Computed values

Task: estimate the r²SCAN+rVV10 result for the etch step (*O)3Si(NH2) + HCl(g) → (*O)3SiCl + NH3(g) (HCl replacing NH2) on α-cristobalite SiO2(101) with 4.9 NH2 per nm² (1.63 nm² cell) (remark: a proton is already shared or passed in the adsorbed state; the surface is metastable, as it has a lower form).
Answer: ΔZPE_ads (before reaction) 0.13 eV

Task: estimate the r²SCAN+rVV10 result for the etch step (*Si)2(*SiCl)GeCl + Cl(g) → (*Si)(*SiCl)GeCl2 + *Si• (Cl• breaking the Ge-Si back bond, from the Ge side; Ge in place of the reacting Si atom) on Si(100)-(2×1), with one Cl on each dimer atom (1.18 nm² cell) (remark: without the halogen atom's spin-orbit coupling).
Answer: zero-point vibrational energy correction to the adsorption energy before reaction 0.01 eV and reaction ZPE change, ΔZPE_rxn (product minus separated reactants) 0.02 eV

Q: What does r²SCAN+rVV10 give for the etch step *ZnF2 + HCl(g) → *ZnF2-Cl + H (on 1 O), where Cl is shared with Zn (HCl splitting its H-Cl bond) on fluorinated wurtzite ZnO (10-10) surface carrying 11.9 F atoms per nm² (1.34 nm² supercell) (remark: the surface is metastable, as it has a lower form)?
A: The ΔZPE_ads (before reaction) is 0.05 eV and the ΔE_ZPE for forming the product from the separated reactants is 0.14 eV.

Q: What does r²SCAN+rVV10 give for the reaction O-Hf(OtBu)3* + H2O → O-Hf(OH)(OtBu)2* + tBuOH (co-reactant's ligand exchange; following O-H* + Hf(OtBu)4 → O-Hf(OtBu)3* + tBuOH; the grafted Hf is bonded to two O of the surface) on hydroxylated monoclinic HfO2(-111) with 2.3 terminal and 2.3 bridging OH/nm² (surface cell area 1.31 nm²)?
A: The ΔE_ZPE of adsorption, prior to reaction is 0.12 eV and the ΔZPE of reaction (separated reactants → separated products) is 0.11 eV.

Q: What does r²SCAN+rVV10 give for the etch step *ZrBr + HBr(g) → *ZrBr-Br + H (on 1 O), where Br is shared with Zr (HBr splitting its H-Br bond; once the site has reacted with 1 HBr) on clean monoclinic ZrO2(-111) surface (surface unit cell of 1.33 nm²)?
A: The zero-point vibrational energy correction to the adsorption energy before reaction is 0.02 eV.